clean (110) facet of W, bis(diethylamino)silane adsorbed on a full inhibitor layer of aniline (bound by aniline → C6H6N* + ½ H2; 2.7 per nm²), less one molecule per cell,, cell footprint 1.48 nm², gas pressure set to 10 Pa by transition-state theory on r2SCAN+rVV10 (remark: not checked against measurements; with estimated vibrations) → log10 θeq of the intact molecule at 250 °C, neglecting reactions 0.0
clean (100) surface of TiN, reaction [C7H6O]* + Mo(CO)6 → [C7H6O]Mo(CO)5* + CO at a full inhibitor layer of benzaldehyde (bound by benzaldehyde → benzaldehyde*; 2.2 per nm²), cell footprint 1.78 nm², gas pressure set to 10 Pa by transition-state theory on optB88-vdW//r2SCAN+rVV10 (remark: not checked against measurements; a higher saddle may lie on the way; its electronic state is in doubt; no saddle was found; the products lie above the transition state; with estimated vibrations) → log10 of the reaction probability at 250 °C -6.4
clean (0001) facet of Ru, reaction CoCp2 → C10H9Co* + H* (by C-H scission; CoCp2 = bis(cyclopentadienyl)cobalt) at a full inhibitor layer of acetic acid (bound by AcOH → C2H3O2* + ½ H2; 7.6 per nm²), 1.57 nm² periodic slab model by rev-vdW-DF2//r2SCAN+rVV10 (remark: not checked against measurements; from a constrained structure, not a true saddle; the inhibitors move aside, over an unknown barrier) → apparent barrier (transition state vs. separated reactants) 5.31 eV, activation barrier from the adsorbed state 5.61 eV, inhibitor-induced shift in transition-state energy (inhibited minus uninhibited surface, each at its best site) 6.75 eV
a-Al2O3 with an OH site density of 7.2 sites/nm², bis(acetylacetonato)dioxomolybdenum adsorbed on a full inhibitor layer of aniline (bound by aniline + OH* → C6H6N* + H2O; 4.5 per nm²), 1.11 nm² periodic slab model by transition-state theory on optB88-vdW//r2SCAN+rVV10 (remark: not checked against measurements; crowded by its periodic images; one patch of a glass that a learned potential made; the slab has a lower form; with estimated vibrations) → activation energy for molecular desorption from the Arrhenius equation at 250 °C 0.95 eV, log10 of the first-order rate constant for molecular desorption in s⁻¹ at 150 °C 7.2, log10 of the first-order rate constant for molecular desorption in s⁻¹ at 250 °C 9.4, log10 of the first-order rate constant for molecular desorption in s⁻¹ at 350 °C 10.8
methyl-terminated amorphous SiO2 with residual OH (2.8 Si-CH3 and 1.4 OH per nm²), a model of SiOCH, reaction O-H* + Ir(MeCp)(chd) → O-Ir(chd)* + MeCpH (Ir(MeCp)(chd) = (1,3-cyclohexadiene)(methylcyclopentadienyl)iridium) at a full inhibitor layer of (dimethylamino)trimethylsilane (bound by SiMe3(NMe2) + H* → SiC3H9* + C2H7N; 0.7 per nm²), cell footprint 1.45 nm², gas pressure set to 10 Pa by transition-state theory on HSE06-D3(BJ)//r2SCAN+rVV10 (remark: not checked against measurements; one patch of a glass that a learned potential made; the slab may have a lower form; with estimated vibrations) → lg(r_net / s⁻¹) per site, competing pathways excluded, T = 150 °C -17.0, lg(r_net / s⁻¹) per site, competing pathways excluded, T = 250 °C -13.2, lg(r_net / s⁻¹) per site, competing pathways excluded, T = 350 °C -11.1
a-HfO2 with an OH site density of 6.7 sites/nm², H2O adsorbed on a full inhibitor layer of CF3COOH (bound by CF3COOH + OH* → C2O2F3* + H2O; 4.2 per nm²), 1.19 nm² periodic slab model by r2SCAN+rVV10 (remark: one patch of a glass that a learned potential made) → adsorption entropy from harmonic vibrational frequencies at 250 °C and 1 bar -155 J/(mol K)
clean (100) facet of Cu, tricarbonyl(trimethylenemethane)ruthenium adsorbed on a full inhibitor layer of aniline (bound by aniline → C6H6N* + ½ H2; 3.9 per nm²), less one molecule per cell,, cell footprint 1.01 nm², gas pressure set to 10 Pa by transition-state theory on rev-vdW-DF2//r2SCAN+rVV10 (remark: not checked against measurements; with estimated vibrations) → log10 θeq of the intact molecule at 250 °C, neglecting reactions -8.9
bare Ru(0001) versus hydroxylated rutile SnO2(110), with 4.7 terminal OH and 4.7 bridging OH per nm², initial uptake of tricarbonyl(trimethylenemethane)ruthenium with no inhibitor, partial pressure of the precursor: 10 Pa by transition-state theory on r2SCAN+rVV10 (no better than guessing on published processes) (remark: this method missed its lab check on sticking probabilities; first steps on ideal surfaces, not a film's selectivity; the limits are for a further step that takes 1 s or no time; this approach missed its lab check on selectivity; uptake on Ru(0001) may be too high) → lower bound on the uptake rate on Ru(0001) relative to that on SnO2 at 150 °C, as log10 12.6, lower bound on the uptake rate on Ru(0001) relative to that on SnO2 at 250 °C, as log10 11.1, lower bound on the uptake rate on Ru(0001) relative to that on SnO2 at 350 °C, as log10 10.1, upper limit of the log10 uptake-rate ratio Ru(0001)/SnO2 at 150 °C 15.1, upper limit of the log10 uptake-rate ratio Ru(0001)/SnO2 at 250 °C 15.1, upper limit of the log10 uptake-rate ratio Ru(0001)/SnO2 at 350 °C 13.3
Si(110) covered by a monolayer of hydrogen (one atom bound to each uppermost Si), HfCl4 adsorbed, 1.25 nm² periodic slab model by r2SCAN+rVV10 (remark: not checked against measurements) → E_ads of the molecule (negative = bound) -0.37 eV